[r²SCAN+U] CoMgO6Ru (P-31c): main component Vzz of the EFG tensor at Mg = 0.04 ×10²¹ V/m², main component Vzz of the EFG tensor at Co = -0.22 ×10²¹ V/m², Co-site field-gradient asymmetry parameter = 0.00, magnitude of the Co quadrupole coupling constant = 2.27 MHz, highest nuclear quadrupole resonance frequency of cobalt = 0.487 MHz, main component Vzz of the EFG tensor at Ru = 5.66 ×10²¹ V/m²
[r²SCAN+rVV10] C12H6CdF2N2O4 (C2/c): main component Vzz of the EFG tensor at F = 27.8 ×10²¹ V/m², F-site field-gradient asymmetry parameter = 0.18
[r²SCAN] CaF6Ru (R-3): main component Vzz of the EFG tensor at Ca = -1.14 ×10²¹ V/m², Ca-site field-gradient asymmetry parameter = 0.11, magnitude of the Ca quadrupole coupling constant = 1.12 MHz, highest nuclear quadrupole resonance frequency of calcium = 0.240 MHz, main component Vzz of the EFG tensor at Ru = 25.0 ×10²¹ V/m², Ru-site field-gradient asymmetry parameter = 0.05
[r²SCAN+U] NiO24P6Sb3 (R3): main component Vzz of the EFG tensor at Ni = 14.1 ×10²¹ V/m², Ni-site field-gradient asymmetry parameter = 0.00, magnitude of the Ni quadrupole coupling constant = 55.1 MHz, highest nuclear quadrupole resonance frequency of nickel = 27.6 MHz
[r²SCAN] CuGe3La2 (P-6m2): main component Vzz of the EFG tensor at Cu = 6.39 ×10²¹ V/m², Cu-site field-gradient asymmetry parameter = 0.00, magnitude of the Cu quadrupole coupling constant = 34.0 MHz, highest nuclear quadrupole resonance frequency of copper = 17.0 MHz
[r²SCAN] Ag9Ba3Ga2 (Immm): main component Vzz of the EFG tensor at Ga = 4.52 ×10²¹ V/m², Ga-site field-gradient asymmetry parameter = 0.92, magnitude of the Ga quadrupole coupling constant = 18.7 MHz, highest nuclear quadrupole resonance frequency of gallium = 10.6 MHz
[r²SCAN] AuGa2La8 (C2/m): main component Vzz of the EFG tensor at Ga = -2.31 ×10²¹ V/m², Ga-site field-gradient asymmetry parameter = 0.70, magnitude of the Ga quadrupole coupling constant = 9.56 MHz, highest nuclear quadrupole resonance frequency of gallium = 5.15 MHz
[r²SCAN] CoCu4S4 (I-42m): main component Vzz of the EFG tensor at Co = -0.85 ×10²¹ V/m², Co-site field-gradient asymmetry parameter = 0.36, magnitude of the Co quadrupole coupling constant = 8.62 MHz, highest nuclear quadrupole resonance frequency of cobalt = 1.82 MHz, main component Vzz of the EFG tensor at S = 4.13 ×10²¹ V/m², S-site field-gradient asymmetry parameter = 0.16
[r²SCAN] Ag4Al (P213): main component Vzz of the EFG tensor at Al = 0.21 ×10²¹ V/m², Al-site field-gradient asymmetry parameter = 0.00, magnitude of the Al quadrupole coupling constant = 0.733 MHz, highest nuclear quadrupole resonance frequency of aluminum = 0.220 MHz
[r²SCAN+rVV10] Tl5ICl4 (C2/m): main component Vzz of the EFG tensor at I = -4.81 ×10²¹ V/m², I-site field-gradient asymmetry parameter = 0.48, magnitude of the I quadrupole coupling constant = 80.1 MHz, highest nuclear quadrupole resonance frequency of iodine = 23.1 MHz
[r²SCAN] Fe3S8Ta2 (Pbam): main component Vzz of the EFG tensor at Ta = -13.3 ×10²¹ V/m², Ta-site field-gradient asymmetry parameter = 0.47, magnitude of the Ta quadrupole coupling constant = 1019 MHz, highest nuclear quadrupole resonance frequency of tantalum = 213 MHz
[r²SCAN] AlInNi2Pd2Ti2 (P-4m2): main component Vzz of the EFG tensor at Ni = 0.70 ×10²¹ V/m², Ni-site field-gradient asymmetry parameter = 0.51, magnitude of the Ni quadrupole coupling constant = 2.75 MHz, highest nuclear quadrupole resonance frequency of nickel = 1.43 MHz, main component Vzz of the EFG tensor at Pd = 1.65 ×10²¹ V/m², Pd-site field-gradient asymmetry parameter = 0.11
[r²SCAN] Ag6In3Zn (P21/m): main component Vzz of the EFG tensor at Zn = 1.90 ×10²¹ V/m², Zn-site field-gradient asymmetry parameter = 0.10, magnitude of the Zn quadrupole coupling constant = 5.59 MHz, highest nuclear quadrupole resonance frequency of zinc = 1.67 MHz
[r²SCAN+rVV10] Cl6InKPb (P-31c): main component Vzz of the EFG tensor at In = 0.119 ×10²¹ V/m², In-site field-gradient asymmetry parameter = 0.00, magnitude of the In quadrupole coupling constant = 2.22 MHz, highest nuclear quadrupole resonance frequency of indium = 0.370 MHz, main component Vzz of the EFG tensor at Cl = 9.81 ×10²¹ V/m², Cl-site field-gradient asymmetry parameter = 0.79
[r²SCAN] olivine-type LiO4ScSi: main component Vzz of the EFG tensor at Li = 0.103 ×10²¹ V/m², Li-site field-gradient asymmetry parameter = 0.85, magnitude of the Li quadrupole coupling constant = 0.100 MHz, highest nuclear quadrupole resonance frequency of lithium = 0.056 MHz, main component Vzz of the EFG tensor at Sc = 3.52 ×10²¹ V/m², Sc-site field-gradient asymmetry parameter = 0.51
[r²SCAN] F6GeHg (R-3): main component Vzz of the EFG tensor at Ge = -0.35 ×10²¹ V/m², Ge-site field-gradient asymmetry parameter = 0.00, magnitude of the Ge quadrupole coupling constant = 1.66 MHz, highest nuclear quadrupole resonance frequency of germanium = 0.277 MHz, main component Vzz of the EFG tensor at F = 15.0 ×10²¹ V/m², F-site field-gradient asymmetry parameter = 0.31